Calculated properties

[HSE] single F-for-O substitution in a low-density model of amorphous InGaZnO4 at 4.75 g/cm³ (remark: a learned potential made the glass; not checked against measurements): standard deviation over sites of the Fermi level, counted upwards from the conduction band minimum, at which the ion takes two electrons and parts into a neutral O vacancy and a distant ion (charge +1) = 0.25 eV